- (10-10) Al2HfPd3 surface (P-3m1), 3.8-Å-thick slab: SevenNet-0 (machine-learned potential) surface energy per unit area 1.8 J/m2
- AgCl3Cs (I4/mmm), neutral silver monovacancy (6-fold site), 40-atom supercell, referenced to the pure elements: r2SCAN ΔEf 1.9 eV
- (110) Mg2TiZr2 surface (I4/mmm), 4.3-Å-thick slab: LDA (remark: doubtful: it includes the strain energy of another functional's geometry) surface energy per unit area 1.4 J/m2
- Co3Pd2 (P-6m2): SOGGA DOS within ~0.4 eV of EF 1.085 states/eV per atom, near-EF spin polarization -57.12 %, maximum local spin moment 1.999 μ_B